First-principles data

DFT-r2SCAN predicts that WMoC₂ (Pmm2) has a ΔHf of -0.2 eV atom⁻¹.
DFT-r2SCAN gives CuAl3P2Se2 (P-4m2) a ΔHf of -0.7 eV atom⁻¹.
r2SCAN+rVV10 gives InAsTe₃ (Cm) (non-spin-polarized) a ΔHf of -0.2 eV atom⁻¹.
DFT-r2SCAN gives Zr₄Se (P2/c) a ΔHf of -0.5 eV atom⁻¹.
r2SCAN+rVV10 gives Y₃AlS₆ (Cmc2₁) a ΔHf of -2.1 eV atom⁻¹.
DFT-HSE06 gives Sc₃AlO₆ (Cmc2₁) a ΔHf of -3.5 eV atom⁻¹.
DFT-r2SCAN gives Hf₅Si₄ (P4₁2₁2) a ΔHf of -0.8 eV atom⁻¹.
DFT-HSE06 predicts that potassium metaphosphate (P2₁/c) (non-spin-polarized) has a ΔHf of -2.4 eV atom⁻¹. When KPO3 (monoclinic, P21/c) is measured, the formation enthalpy is -1246 kJ/mol.